Simulation summary

H on O's site in a stack of monoclinic HfO2(010) between TiN(001) electrodes with 7.5 more O per nm², 2.0 Å from the electrode's outer plane at interface 1, at a site bonded to 1 Hf + 1 Ti, 9.4×10¹³ per cm²; DFT (r2SCAN) (remark: one site in one model; the defect moves or rebonds away from this site; includes a wider rearrangement of the stack; not checked against measurements); formation energy at the electrode's Fermi level (against H2 molecules and O2 molecules) 2.13 eV